Computed values

crystal	system	theory	remark	result
hydroxylated α-Al2O3(0001), with 15.3 bridging OH per nm²	Ga atom (in C4H10Ga; bonded to 2 C, and to 2 O of the surface) of the adsorbed product of the step O-H* + GaEt3 → O-GaEt2* + C2H6, coverage 0.73 per nm²	r2SCAN+rVV10	the product may have lower forms	bond length Ga-C 1.99 Å; shortest bond length Ga-O (to the surface) 1.85 Å; longest bond length Ga-O (to the surface) 2.11 Å; height above the adsorbate-free surface's top heavy atom 1.6 Å
Si(100)-p(2×2) (clean, buckled dimers)	Ga atom (in C4H10Ga; bonded to 2 C, and to Si of the surface) of reacted GaEt3 (split into C4H10Ga (on Si) and C2H5 (on Si)), adsorbed at a surface density of 0.85 × 10¹⁴ per cm²	r2SCAN+rVV10	other products may be lower	bond length Ga-C 1.97 Å; bond length Ga-Si (to the surface) 2.43 Å; height above the adsorbate-free surface's top heavy atom 1.8 Å